Q: What does RPBE at r2SCAN's lattice give for N_i in 4H-SiC (4H polytype, charge -1, C1 symmetry, local vibrational mode: the 2nd highest of 2) (remark: may lie within the host's longitudinal optical band)?
A: The harmonic frequency is 971 cm-1.

Task: estimate the r2SCAN result for Ga on Si's site next to interstitial C in diamond cubic Si (Fd-3m) (charge -1, Cs symmetry, local vibrational mode: the highest of 3).
Answer: harmonic frequency 1074 cm-1, harmonic vibrational frequency (64-site supercell, single k-point) 1084 cm-1 and harmonic LVM frequency (defect carbon as ¹³C instead of ¹²C) 1039 cm-1

Task: estimate the HSE06 at r2SCAN's lattice result for Si_Hf–In_Hf in monoclinic HfO2 (P2_1/c) (charge -1, C1 symmetry, local vibrational mode: the 2nd highest of 2, mainly a stretch of O-Si) (remark: its lab check passed, but had no case like this; may lie within the host's longitudinal optical band).
Answer: harmonic frequency 868 cm-1

Task: estimate the rev-vdW-DF2 result for the band of the Si-O stretch of OH bonded to Si (mixed with the motion of the slab's own bonds; the higher in wavenumber of 2 such; one mode per cell) at the reacting site after the step O-H* + HfCp(NMe2)3 → O-Hf(C5H5)(NMe2)2* + HNMe2 on Q³ α-cristobalite SiO2(101) surface (4.9 SiOH nm⁻²) (simulation cell of 1.6 nm²) (remark: such values missed their lab check in r2SCAN+rVV10; the product may have lower forms).
Answer: harmonic vibrational frequency 947 cm-1

Task: estimate the r2SCAN result for Mg_Si–C_Si in beta-Si3N4 (P6_3/m) (charge -2, C1 symmetry, further mode above the host's phonon bands: the 2nd highest of 2, largest on an N with 2 Si and 1 Mg as neighbours) (remark: further local modes may be missing).
Answer: harmonic frequency 1177 cm-1

Q: What does r2SCAN+rVV10 give for the band of the rock of CH3 bonded to Si (mixed with the antisymmetric Si-C stretch of CH3 bonded to Si; the 3rd highest in wavenumber of 3 such; 2 modes per cell) at the reacting site after the step SiMe3(NMe2) → SiMe3* + NMe2* on bare α-Al2O3(0001) (1.4 nm² cell) (remark: such values missed their lab check in r2SCAN+rVV10; the product may have lower forms)?
A: The harmonic vibrational frequency (intensity-weighted average) is 721 cm-1 and the harmonic frequency ω of the deuterated analog (D for H) is 554 cm-1.

Q: What does r2SCAN give for interstitial H next to interstitial N in wurtzite GaN (P63mc) (charge +1, C1 symmetry, local vibrational mode: the 2nd highest of 7, a bend or wag of H across its bond to N)?
A: The harmonic frequency is 1529 cm-1, the wavenumber ν̃ in the harmonic approximation for ²H on the defect's H site is 1143 cm-1, the harmonic wavenumber after ¹⁴N → ¹⁵N isotopic substitution at the defect N atom is 1527 cm-1 and the harmonic vibrational wavenumber after ¹⁴N → ¹⁵N isotopic substitution of one N atom 1.34 Å from the defect's N is 1526 cm-1.

Q: What does HSE06 at r2SCAN's lattice give for H_i–Y_Zr in HfZrO4 (Pc) (polar orthorhombic phase, Hf and Zr in alternate (001) planes, charge 0, C1 symmetry, local vibrational mode: the 2nd highest of 3, a bend or wag of H across its bond to O)?
A: The harmonic frequency is 967 cm-1.

Task: estimate the r2SCAN+rVV10 result for the band of the antisymmetric C-H stretch of CH2 bonded to C and S (mixed with the antisymmetric C-H stretch of CH3 bonded to C; one mode per cell) at the reacting site after the step EtSH → SEt* + H* (EtSH dissociates at a bond to H) on pristine Co(0001) (simulation cell of 0.8 nm²) (remark: such values missed their lab check in r2SCAN+rVV10; the product may have lower forms).
Answer: harmonic vibrational frequency 3111 cm-1, anharmonic frequency (Morse estimate) 2979 cm-1 and harmonic frequency ω of the deuterated analog (D for H) 2309 cm-1

Q: What does ωB97X-D3(BJ) give for gaseous RhO3⁻ (triplet, anion of: rhodium trioxide)?
A: The ω_1 (harmonic, 6 modes in ascending order) is 234 cm-1, the ω_2 (harmonic, 6 modes in ascending order) is 290 cm-1, the ω_3 (harmonic, 6 modes in ascending order) is 290 cm-1, the ω_4 (harmonic, 6 modes in ascending order) is 851 cm-1, the ω_5 (harmonic, 6 modes in ascending order) is 852 cm-1 and the ω_6 (harmonic, 6 modes in ascending order) is 912 cm-1.

Q: What does HSE06 at r2SCAN's lattice give for H_i–V_O in rutile SnO2 (P4_2/mnm) (charge +1, C2v symmetry, local vibrational mode: the highest of 3) (remark: the H fills the vacancy)?
A: The harmonic frequency is 1080 cm-1.

Task: estimate the PBEsol result for the band of the scissor of AsH2 bonded to Ge (one mode per cell) at the reacting site after the step AsH3(g) + H* → AsH2* + H2(g) (at a surface Ge atom) on (111)-oriented Ge with H surface termination (simulation cell of 1.2 nm²) (remark: the product may have lower forms).
Answer: harmonic vibrational frequency 927 cm-1